| compound | symmetry | functional | magnetization M [Bohr magnetons per atom] |
|---|---|---|---|
| C14H12MnN2O6 | P2_1/c | r2SCAN+rVV10 | 0.00 |